Crystal  Symmetry  Case  Functional  Calculated bandgap energy [eV]
intermetallic Au7Zn2  P-31m  lattice fixed to that of Au7Ni2  HSE06  0.00